DFT (r2SCAN) run on Al5P3As2 [R3m] finished: m_h* (harmonic average over directions) = 0.331 m₀
DFT (r2SCAN) run on Ag2PbCdCl6 [R3] (remark: doubtful) finished: m_h* (harmonic average over directions) = 1.657 m₀
vdW-DF3-opt1 run on Ag2SnCl6 [R-3] (remark: doubtful) finished: m_h* (harmonic average over directions) = 1.818 m₀
r2SCAN+rVV10 run on Ge2P2Te5 [P-3m1] (remark: doubtful: the gap is so narrow that the bands may be inverted) finished: m_h* (harmonic average over directions) = 0.175 m₀
DFT (r2SCAN) run on NaCaLuH6 [P-6] finished: m_h* (harmonic average over directions) = 1.565 m₀
DFT (PBEsol) run on YLu3C2F4 [Cm] (remark: doubtful) finished: m_h* (harmonic average over directions) = 0.917 m₀
DFT (r2SCAN) run on BaCdO2 [R-3m] finished: m_h* (harmonic average over directions) = 0.931 m₀
DFT (r2SCAN) run on InAl4N5 [R-3m] finished: m_h* (harmonic average over directions) = 0.829 m₀
DFT (PBEsol) run on CsScGeBr3Cl3 [P1] (remark: doubtful) finished: m_h* (harmonic average over directions) = 5.543 m₀
DFT (r2SCAN) run on InAsS4 [I-4] finished: m_h* (harmonic average over directions) = 0.972 m₀
HLE17 run on InSbS4 [I-4] (remark: doubtful) finished: m_h* (harmonic average over directions) = 1.557 m₀
DFT (PBEsol) run on CsLi2As [R-3m] finished: m_h* (harmonic average over directions) = 0.351 m₀, VRH shear modulus G = 13.63 GPa, modulus of elasticity (Hill average) = 33.42 GPa, C11 = 65.01 GPa, C12 = 9.70 GPa
mBJ run on LiN3 [R-3m] (remark: doubtful) finished: m_h* (harmonic average over directions) = 2.362 m₀
WC run on Pb5SSe4 [I4/mmm] (remark: doubtful: the gap is so narrow that the bands may be inverted) finished: m_h* (harmonic average over directions) = 0.114 m₀
DFT-LDA run on InGaAs2O8 [Immm] finished: m_h* (harmonic average over directions) = 1.350 m₀, VRH shear modulus G = 94.85 GPa, modulus of elasticity (Hill average) = 247.3 GPa, highest zone-center phonon frequency of the computed cell = 816.5 cm⁻¹, Poisson's ratio (Hill) = 0.304, isotropic aggregate V_P = 7.314 km s⁻¹
TASK run on ZnCd2Al3Bi3Te3 [Cm] finished: m_h* (harmonic average over directions) = 0.146 m₀
WC run on Sr2Au2AsPO8 [Amm2] finished: m_h* (harmonic average over directions) = 1.103 m₀
DFT-LDA run on GaAlS2 [P-6m2] finished: m_h* (harmonic average over directions) = 0.462 m₀, VRH shear modulus G = 21.98 GPa, modulus of elasticity (Hill average) = 54.53 GPa, C11 = 119.5 GPa, C12 = 32.87 GPa
DFT (PBEsol) run on Na4Br3Cl [Amm2] finished: m_h* (harmonic average over directions) = 2.110 m₀, highest zone-center phonon frequency of the computed cell = 196.2 cm⁻¹
DFT (PBEsol) run on Sr3VBiO8 [R3m] (remark: doubtful) finished: m_h* (harmonic average over directions) = 4.307 m₀
r2SCAN+SOC run on FrLiMgTeSe [C222_1] finished: m_h* (harmonic average over directions) = 1.766 m₀
mTASK run on HgAlGaSe2 [C2/m] finished: m_h* (harmonic average over directions) = 0.508 m₀
rMGGAC run on LaHgAsO [P4/nmm] finished: m_h* (harmonic average over directions) = 0.375 m₀
DFT (PBEsol) run on CaGa2SiP4 [I-42m] finished: m_h* (harmonic average over directions) = 0.442 m₀, VRH shear modulus G = 18.70 GPa, modulus of elasticity (Hill average) = 51.35 GPa, C11 = 110.8 GPa, C12 = 60.22 GPa, C13 = 60.80 GPa